First-principles data

Fe2Pt3PdNi2 (Cmmm), platinum-site gold (next to 4 Fe, 4 Ni and 4 Pt), 8.33% Au doping / PBE / cell parameter a 7.357 Å / lattice constant b 7.713 Å / cell parameter along the c axis 3.888 Å / average distance from the dopant site to its 12 nearest neighbors 2.727 Å / change in average atomic volume 0.485 %
W2Mo2SeTe7 (Pm), Sb substituting for Te (site 5 of 7), 1 in 14 / r2SCAN+D3(BJ) / cell parameter a 6.243 Å / lattice constant b 3.464 Å / cell parameter along the c axis 13.77 Å / average distance from the dopant site to its 3 nearest neighbors 2.736 Å / change in average atomic volume -2.057 %
ordered GeS1.4Se0.6 (P3m1), selenium-site tellurium (site 2 of 3), 1-in-12 replacement / PBE+D3(BJ) / cell parameter a 3.470 Å / average distance from the dopant site to its 3 nearest neighbors 2.783 Å / change in average atomic volume 0.608 %
alpha-quartz germania, germanium-site boron, 1-in-9 replacement / PBEsol / cell parameter a 4.899 Å / cell parameter along the c axis 5.570 Å / average distance from the dopant site to its 4 nearest neighbors 1.474 Å / change in average atomic volume -4.782 %
AlB2-type TiB2 (P6/mmm), Sc substituting for Ti, 1 in 8 / r2SCAN / cell parameter a 3.037 Å / cell parameter along the c axis 3.259 Å / average distance from the dopant site to its 12 nearest neighbors 2.416 Å / change in average atomic volume 1.986 %
Sn3S2Se4 (Cm) / PBE+D3(BJ) / cell parameter a 13.56 Å / lattice constant b 3.779 Å / cell parameter along the c axis 8.843 Å / density 5.549 g/cm³ / nearest-neighbor distance averaged over all atoms 2.652 Å / β (conventional cell) 103.5 degrees
Zr2CN (P4/nmm) / PBEsol / cell parameter a 3.260 Å / cell parameter along the c axis 9.252 Å
Ta3VO10 (Amm2) / PBEsol / cell parameter a 7.010 Å / lattice constant b 7.033 Å / cell parameter along the c axis 9.287 Å
ordered W0.5Mo0.5SSe (Cm) / PBE+D3(BJ) / cell parameter a 12.59 Å / lattice constant b 3.221 Å / cell parameter along the c axis 11.14 Å / density 7.455 g/cm³ / nearest-neighbor distance averaged over all atoms 2.441 Å / β (conventional cell) 98.27 degrees
cadmium diarsenide (CdAs2) (I4_122) / PBEsol / cell parameter a 7.958 Å / cell parameter along the c axis 4.674 Å; vs experiment: a = 7.95, c = 4.67 Å (powder, X-ray diffraction)
MoReS4 (Pmma) / PBE+D3(BJ) / cell parameter a 12.06 Å / lattice constant b 3.110 Å / cell parameter along the c axis 5.444 Å / density 6.673 g/cm³ / nearest-neighbor distance averaged over all atoms 2.388 Å / mean interlayer distance 6.031 Å
PbSiGe2 (R3m) / PBE / cell parameter a 4.227 Å / cell parameter along the c axis 21.17 Å / density 5.788 g/cm³ / nearest-neighbor distance averaged over all atoms 2.514 Å / minimum atomic pair distance r_min 2.411 Å